LiCo₆In₃Sb₃ (lithium cobalt indium antimonide) in P-6m2, #187 was studied in PBE, where its D(E) averaged from about 0.4 eV below to about 0.4 eV above EF equals 0.823 states/eV per atom.
Ge₂Si in P3m1, #156 was studied in PBE, where its lattice constant a equals 3.980 Å, its lattice parameter c equals 19.71 Å, its crystal density equals 4.258 g/cm^3 and its average nearest-neighbour interatomic distance equals 2.432 Å.
the Ru-Rh compound RuRh in C2, #5 (at p = 4 GPa) was studied in r²SCAN, where its lattice constant a equals 8.091 Å, its lattice constant b equals 4.671 Å, its lattice parameter c equals 5.050 Å, its crystal density equals 12.57 g/cm^3, its average nearest-neighbour interatomic distance equals 2.637 Å and its minimum first-shell distance around Ru equals 2.635 Å.
L12 scandium trialuminide was studied in PBEsol, where its volume equals 16.9 Å^3/atom.
PbTiO₂S in Pmm2, #25 (at p = 3 GPa) was studied in MACE-MPA-0 (machine-learned potential) (remark: doubtful: it relaxed to a cell whose proportions differ from the given one's by over 8%), where its volume equals 16.4 Å^3/atom.
Within PET-MAD-S 1.6 (machine-learned potential), GaAl₂BSb₄ in P3m1, #156 (remark: without LO-TO splitting) is found to have an ω_max(Γ) of 534 cm⁻¹.
Within PBE, MgCdGe₂O₆ in R3, #146 is found to have a lattice constant a of 5.113 Å, a lattice parameter c of 14.46 Å, a crystal density of 5.751 g/cm^3 and an average nearest-neighbour interatomic distance of 1.955 Å.
Within HSEsol, CdMnTe2 in Cm (+2.25% shear strain between [100] and [010]) is found to have a highest spin moment of any atom of 4.422 Bohr magnetons.